Calculated properties

SnPbCd2SeTe3 (Pm) by hybrid DFT (HSE06) (remark: doubtful: it includes the strain energy of another functional's geometry) → energy of mixing from Pb2Cd2SeTe3 and Sn2Cd2SeTe3 in the Pm structure -3.054 meV/atom